Task: estimate the r²SCAN+rVV10 result for the reaction OH* + CF3COOH → O2CCF3* + H2O (surface group's replacement) on α-cristobalite SiO2(101) with 4.9 single silanols per nm² (1.63 nm² cell).
Answer: length of the new Si-O bond in the product 1.68 Å